{"compound": "ErHf3Ru4", "space_group": "Im-3m", "method": "r²SCAN", "bulk elastic modulus [GPa]": 191}
{"compound": "Sc2HfB4O", "space_group": "R-3m", "method": "r²SCAN", "bulk elastic modulus [GPa]": 213}
{"compound": "Hf2SiN4", "space_group": "Fd-3m", "method": "r²SCAN", "bulk elastic modulus [GPa]": 251}
{"compound": "Be2Ge3O8", "space_group": "Pmn2_1", "method": "r²SCAN", "bulk elastic modulus [GPa]": 222}
{"compound": "MgZr3N4", "space_group": "P6_3/mmc", "method": "PBEsol", "bulk elastic modulus [GPa]": 222}
{"compound": "LiCu2Bi8Sb", "space_group": "P3m1", "method": "r2SCAN+rVV10", "bulk elastic modulus [GPa]": 35}
{"compound": "MgZr3Tc8", "space_group": "P3m1", "method": "r²SCAN", "bulk elastic modulus [GPa]": 216}
{"compound": "ScHfCu2", "space_group": "Fm-3m", "method": "r²SCAN", "bulk elastic modulus [GPa]": 118}
{"compound": "Mg2CdAs2", "space_group": "I4_1/acd", "method": "r²SCAN", "bulk elastic modulus [GPa]": 53}
{"compound": "CaZn2Si4As6", "space_group": "P312", "method": "PBEsol", "bulk elastic modulus [GPa]": 70}
{"compound": "ordered Mg0.25Cd0.75Te", "space_group": "Amm2", "method": "r2SCAN+rVV10", "bulk elastic modulus [GPa]": 42}
{"compound": "WB6O12", "space_group": "R-3", "method": "r²SCAN", "bulk elastic modulus [GPa]": 40}
{"compound": "SrS2O6 (strontium dithionate)", "space_group": "R-3", "method": "r²SCAN", "bulk elastic modulus [GPa]": 48}
{"compound": "ZnGa2SnAs4", "space_group": "I-42m", "method": "r2SCAN+rVV10", "bulk elastic modulus [GPa]": 70}
{"compound": "YMg(CN2)N", "space_group": "R3m", "method": "r²SCAN", "bulk elastic modulus [GPa]": 118}
{"compound": "Pd2HfS6", "space_group": "P-3m1", "method": "r2SCAN+rVV10", "bulk elastic modulus [GPa]": 42}
{"compound": "Li2HfV6N9", "space_group": "P6_3/mcm", "method": "r²SCAN", "bulk elastic modulus [GPa]": 267}
{"compound": "rhombohedral lead zirconate", "space_group": "R3c", "method": "r²SCAN", "bulk elastic modulus [GPa]": 82, "experimental value": "PbZrO3 (orthorhombic (I), Pbam): bulk modulus 154 GPa (K0' fixed at 4, Birch-Murnaghan fit, X-ray diffraction)"}
{"compound": "Tc3N", "space_group": "P6_3/mmc", "method": "r²SCAN", "bulk elastic modulus [GPa]": 353}
{"compound": "CaGa2Si2As2", "space_group": "R-3m", "method": "r2SCAN+rVV10", "bulk elastic modulus [GPa]": 73}
{"compound": "Li3Ti4PdPt3In3Sn", "space_group": "R3m", "method": "r2SCAN+rVV10", "bulk elastic modulus [GPa]": 137}
{"compound": "AgHgInSe3", "space_group": "C2221", "method": "r2SCAN+rVV10", "bulk elastic modulus [GPa]": 39}
{"compound": "Au2SnSb", "space_group": "P4/mmm", "method": "r²SCAN", "bulk elastic modulus [GPa]": 86}
{"compound": "V2SiO5", "space_group": "P-1", "method": "r2SCAN+U", "bulk elastic modulus [GPa]": 161}
{"compound": "Ta3Nb3Sn2", "space_group": "R32", "method": "r²SCAN", "bulk elastic modulus [GPa]": 181}
{"compound": "LiYCd2Te4", "space_group": "P-3m1", "method": "r2SCAN+rVV10", "bulk elastic modulus [GPa]": 36}
{"compound": "ordered W0.5Mo0.5O3", "space_group": "P2_1/c", "method": "r²SCAN", "bulk elastic modulus [GPa]": 38}
{"compound": "Cs2Rb3KTa2O8", "space_group": "R3", "method": "r²SCAN", "bulk elastic modulus [GPa]": 20}
{"compound": "FeSeS", "space_group": "P2_13", "method": "r2SCAN+rVV10", "bulk elastic modulus [GPa]": 144}
{"compound": "NiPtS2Br2", "space_group": "P-3m1", "method": "r2SCAN+rVV10", "bulk elastic modulus [GPa]": 40}
{"compound": "Ni2AlGe2", "space_group": "P3m1", "method": "r2SCAN+rVV10", "bulk elastic modulus [GPa]": 142}
{"compound": "CaHg3Ti4O12", "space_group": "Im-3", "method": "r²SCAN", "bulk elastic modulus [GPa]": 206}